DFT results

SiHCl$_{3}$ adsorbed at Ni/Si-terminated NiSi(111) with 1.9 nm⁻² of pre-adsorbed Me-amd, 1.54 nm² cell, Me-amd: N,N'-dimethylacetamidinate by r²SCAN+rVV10//rev-vdW-DF2 (remark: the same calculation in rev-vdW-DF2 missed its lab check on clean surfaces) → adsorption energy E$_{ads}$ (negative = bound) -0.63 eV